First-principles data

Task: estimate the DFT (r2SCAN) result for the Σ3 (11-1)/(-1-15)[1-10] asymmetric tilt grain boundary in rock-salt MgO (remark: not checked against measurements).
Answer: work of separation 2.10 J/m²